Computed values

crystal & space group & case & functional & remark & result & measured \\
\hline
ordered In$_{0.25}$Al$_{0.75}$As$_{0.75}$P$_{0.25}$ & Amm2, #38 & - & r2SCAN & - & directionally averaged hole effective mass (harmonic mean) 0.242 m₀ & - \\
Li$_3$PSe$_4$ & Pmn2$_1$, #31 & - & LDA & - & directionally averaged hole effective mass (harmonic mean) 1.118 m₀ & - \\
ZnGa$_2$GeO$_6$ & R3, #146 & - & sX-LDA & doubtful & directionally averaged hole effective mass (harmonic mean) 1.808 m₀ & - \\
C$_{34}$H$_{20}$F$_4$O$_2$ & P$\bar{1}$, #2 & - & PBEsol+D3(BJ) & doubtful & directionally averaged hole effective mass (harmonic mean) 1.906 m₀ & - \\
ZnSe & R3m, #160 & +1% (0001) biaxial strain & PBEsol & - & directionally averaged hole effective mass (harmonic mean) 0.238 m₀; energy relative to the unstrained structure 1.631 meV atom⁻¹; mean in-plane normal stress in the tension-positive convention 1.290 GPa & unstrained ZnSe (phase not stated): hole mass 0.6 m_e (300 K, zincblende and wurtzite not distinguished) \\
AgCuCdSiS$_4$ & I$\bar{4}$, #82 & - & BLYP & doubtful & directionally averaged hole effective mass (harmonic mean) 0.488 m₀ & - \\
CO$_2$ & Pbcn, #60 & external pressure of 1 GPa & HSE06+D3 & doubtful & directionally averaged hole effective mass (harmonic mean) 2.897 m₀ & - \\
Ge4TeF6 & R3 & - & rev-vdW-DF2 & doubtful & directionally averaged hole effective mass (harmonic mean) 0.506 m₀ & - \\
GaAl4BP6 & P3m1 & - & MGGAC & - & directionally averaged hole effective mass (harmonic mean) 0.414 m₀ & - \\
SrZrTeO$_6$ & P312, #149 & - & HLE17 & doubtful & directionally averaged hole effective mass (harmonic mean) 5.846 m₀ & - \\
LuF$_3$ & Pmmn, #59 & - & PBEsol & doubtful & directionally averaged hole effective mass (harmonic mean) 1.944 m₀ & - \\
Pb$_2$AlNbO$_6$ & Fm$\bar{3}$m, #225 & - & rSCAN & - & directionally averaged hole effective mass (harmonic mean) 0.446 m₀ & - \\
AuInGeSe$_4$ & I$\bar{4}$, #82 & - & PBEsol & - & directionally averaged hole effective mass (harmonic mean) 0.122 m₀ & - \\
AgTaO$_3$ & Pm$\bar{3}$m, #221 & keeping the KTaO$_3$ lattice & mBJ+SOC & - & directionally averaged hole effective mass (harmonic mean) 1.917 m₀ & - \\
CTe2 & Pbcn & +2.4% biaxial strain in the (001) plane & r2SCAN+D3(BJ) & - & directionally averaged hole effective mass (harmonic mean) 0.625 m₀; energy relative to the unstrained structure 1.586 meV atom⁻¹; mean in-plane normal stress in the tension-positive convention 0.289 GPa & - \\
ordered SrSe$_{0.25}$Te$_{0.75}$ & Cmmm, #65 & [100] axis strained uniaxially by +1.2% & BLYP+D3 & - & directionally averaged hole effective mass (harmonic mean) 0.396 m₀ & - \\
C$_2$H$_2$N$_6$O$_4$ & P2$_1$/c, #14 & external pressure of 6 GPa & r2SCAN+D3(BJ) & doubtful: two programs disagree under rVV10 & directionally averaged hole effective mass (harmonic mean) 5.000 m₀ & - \\
PbSr$_4$O$_5$ & C2/m, #12 & - & PBEsol & doubtful & directionally averaged hole effective mass (harmonic mean) 3.504 m₀ & - \\
Cu2 Ge1 S2 Se2 Zn1 & P1, no. 1 & keeping the Cu$_2$ZnSnS$_2$Se$_2$ lattice & r2SCAN & - & directionally averaged hole effective mass (harmonic mean) 0.278 m₀ & - \\
Ca6HfS8 & Fm-3m & +1.5% uniaxial strain along [111] & r2SCAN & - & directionally averaged hole effective mass (harmonic mean) 0.686 m₀; energy relative to the unstrained structure 1.310 meV atom⁻¹; applied uniaxial stress (σ > 0 for tension) 1.230 GPa & - \\
TlHBr2 & I4/mcm & +3% shear strain between [110] and [001] & LDA & - & directionally averaged hole effective mass (harmonic mean) 0.632 m₀ & - \\
LiAgAlInS$_4$ & I$\bar{4}$, #82 & under +1.5% shear between [001] and [100] & PBEsol & doubtful & directionally averaged hole effective mass (harmonic mean) 0.799 m₀ & - \\
C$_6$H$_{16}$Al$_2$Cl$_4$N$_2$ & P$\bar{1}$, #2 & - & rVV10 & - & directionally averaged hole effective mass (harmonic mean) 2.676 m₀ & - \\
BaYLiTe$_3$ & P2$_1$/m, #11 & - & PBEsol & doubtful & directionally averaged hole effective mass (harmonic mean) 0.586 m₀ & - \\